Computed values

interstitial C at the 52.2° Σ75 asymmetric GB in bcc Mo with (3 -4 0)/(2 -11 10) planes, number 87 of 140 candidate sites, most stable first, ranked by a machine-learned force field, solute areal density 0.67 nm⁻² / r²SCAN / min. C-Mo interatomic distance, d<sub>min</sub>: 1.98 Å / carbon solute charge by Bader partitioning: -1.55 e / C solute Voronoi volume: 9.3 Å^3